Simulation summary

According to r2SCAN meta-GGA, interstitial B at the coincidence interface of Al3Sc(111) with N-terminated WC-type TaN(0001) (one solute atom per 0.87 nm², matched at 1:4 surface cells, rotated by 0°, TaN strained by -1.6% and -1.6%) (remark: not checked against measurements; an idealized interface, with no sites tried inside the TaN) has a segregation energy from an interstitial site in bulk Al3Sc (negative if bound) (most stable site) of -0.02 eV.